trigonal Ga2 Hf1 Se3 Te1 (P3m1, #156) by r2SCAN+rVV10 -> total magnetic moment per atom 0.00 μB per atom
rhombohedral As6 Cd1 O24 Ti4 (R-3, #148) by DD-r2SCANH with spin-orbit coupling -> calculated band gap E_g 6.04 eV
trigonal Ca1 F2 N1 Na1 Sr1 (P3m1, #156) by DFT-HSE06 -> calculated band gap E_g 2.50 eV
tetragonal Ir3 Si4 (I4_122, #98) by DFT-PBEsol -> volume 14.8 Å³/atom